Calculated properties

Q: What does DFT-PBEsol give for a substitutional vanadium impurity at the Sn site in rutile stannic oxide (charge state +1)?
A: The on-site spring constant k<sub>min</sub> of vanadium in the most compliant direction is 14.8 eV/Å², the intermediate principal value of the onsite force-constant tensor Φ<sub>ii</sub> of the vanadium atom is 14.8 eV/Å² and the on-site spring constant k<sub>max</sub> of vanadium in the direction of greatest stiffness is 24.7 eV/Å².

Task: estimate the DFT-PBEsol result for V on Ga's site in zinc-blende GaP (F-43m) (neutral, 2 unpaired electrons) (remark: from a small supercell, whose images affect the defect strongly).
Answer: on-site IFC of V (isotropic) 13.5 eV/Å²

Q: What does DFT-HSE06 give for V on C's site in 4H-SiC (P63mc) (4H polytype, quasi-cubic (k) C site, neutral, 3 unpaired electrons, V relaxed off the site, like an interstitial beside a vacancy) (remark: from a small supercell, whose images affect the defect strongly)?
A: The on-site spring constant k<sub>min</sub> of vanadium in the most compliant direction is 16.7 eV/Å², the intermediate principal value of the onsite force-constant tensor Φ<sub>ii</sub> of the vanadium atom is 30.9 eV/Å² and the on-site spring constant k<sub>max</sub> of vanadium in the direction of greatest stiffness is 30.9 eV/Å².

Task: estimate the DFT-PBEsol result for a substitutional vanadium atom in diamond (carbon) (net charge: -1, number of unpaired electrons: 2) (remark: from a small supercell, whose images affect the defect strongly).
Answer: on-site IFC of V (isotropic) 36.4 eV/Å²